First-principles data

[PBEsol] Ti4CN3 in Cmmm: volume = 9.4 Å3/atom